According to GGA-PBEsol, Ni3Sc2Si [P6_3/mmc, #194] has a formation energy of -0.77 eV/atom.
According to r²SCAN, In2Ni6N [Fm-3m, #225] has a formation energy of -0.13 eV/atom.
According to optPBE-vdW, Ta2PtTe3Se3 [Cm, #8] (remark: doubtful: it includes the strain energy of another functional's geometry) has a formation energy of -0.47 eV/atom.
According to GGA-PBEsol, a 2D slab of CdSrAsI [R-3m, #166] (1 monolayer) (remark: doubtful: it includes the strain energy of another functional's geometry) has a formation energy of -1.08 eV/atom.
At the r²SCAN level, Cu3Ti [P6_3/mmc, #194] shows a formation energy of -0.02 eV/atom.
According to PET-OMat-S (machine-learned potential), Fe4Mn [I4/mmm, #139] has a formation energy of 0.03 eV/atom.
At the LDA level, a 2D slab of PtSe2Br2 [C2/m, #12] (1 monolayer) (remark: doubtful: it includes the strain energy of another functional's geometry) shows a formation energy of -0.46 eV/atom.
At the MACE-MPA-0 (machine-learned potential) level, Al3Ti5 [Fmmm, #69] shows a formation energy of -0.30 eV/atom.
At the PET-MAD-S 1.6 (machine-learned potential) level, In2TlRbCl4 [P2/m, #10] shows a formation energy of -1.31 eV/atom.
According to GGA-PBEsol, PbCs2Br4 [C2/m, #12] has a formation energy of -1.56 eV/atom.
At the r²SCAN level, Pt2BaSb2 [C2/m, #12] shows a formation energy of -0.90 eV/atom.
At the r2SCAN+D3(BJ) level, cubic V2ZrO7 [Pa-3, #205] shows a formation energy of -2.86 eV/atom.